tetragonal AgW (P4/nmm, no. 129) by r2SCAN -> phonon-induced electrical resistivity parallel to the basal plane at 300 K 14.47 μΩ cm, 300 K lattice-scattering resistivity along c 25.23 μΩ cm, λ_ep 0.270, electron mean free path λ (300 K) 9.788 nm